CdZnS2 (P3m1), P3m1 order with 38% unlike pairs by DFT (PBE) → E − E(P3m1 order, 25% unlike pairs) -0.061 meV/atom
Zn2SeS (P3m1), P3m1 order with 38% unlike pairs by PBE+D4 (remark: doubtful: it includes the strain energy of another functional's geometry) → E − E(P3m1 order, 25% unlike pairs) -1.238 meV/atom
ordered CdS0.5Se0.5 (P3m1), P3m1 ordered phase, 38% dissimilar pairs by vdW-DF-C09 (remark: doubtful: it includes the strain energy of another functional's geometry) → E − E(P3m1 order, 25% unlike pairs) 0.146 meV/atom
Zn2STe (P3m1), P3m1 order with 12% unlike pairs by r2SCANh (remark: doubtful: it includes the strain energy of another functional's geometry) → E − E(P3m1 order, 25% unlike pairs) -1.045 meV/atom
MgZnO2 (P3m1), P3m1 order with 38% unlike pairs by rigid-ion Morse (force field) → E − E(P3m1 order, 25% unlike pairs) -0.116 meV/atom
ordered In0.5Sc0.5N (P3m1), P3m1 ordered phase, 50% dissimilar pairs by DFT (PBE) (remark: doubtful: it includes the strain energy of another functional's geometry) → E − E(P3m1 order, 25% unlike pairs) 11.50 meV/atom
ordered Ga0.5Al0.5N (P3m1), P3m1 ordered phase, 38% dissimilar pairs by PET-OMAD-S (machine-learned potential) → E − E(P3m1 order, 25% unlike pairs) -0.017 meV/atom
Zn2MnMg3O6 (P3m1), P3m1 ordered phase, 0% dissimilar pairs by SevenNet-0 (machine-learned potential) → E − E(P3m1 order, 25% unlike pairs) 0.263 meV/atom